Calculated properties

revPBE predicts that B2 MgAg has a calculated band gap of 0.0 eV. Measurements on MgAg (Pm-3m) find a band gap of 0 eV (metallic, no gap).